- AlGa2Sb3 in P31m, Pb substitutional on Al, 1-in-6 replacement: PET-MAD-S 1.6 (machine-learned potential) substitution energy 1.04 eV